Calculated properties

Formula & System & Theory & Largest shift of a host atom [Å] \\
\hline
1T-titanium diselenide & neutral H in an interstitial position, 27-atom cell & PBE+D3(BJ) & 0.142 \\